Formula; Space group; Case; Theory; Average volume per atom [A^3/atom]
HfIr7; Fm-3m; -; HSE06; 15
rhombohedral Cu1 Mo1; R-3m, No. 166; -; r²SCAN; 14
orthorhombic Pb3 S1 Se1 Sn1 Te2; Pmm2, No. 25; under biaxial strain of -0.8% in the (001) plane; PET-OMAD-S (machine-learned potential); 29
rhombohedral As1 At3; R-3, No. 148; -; r²SCAN+D3(BJ); 40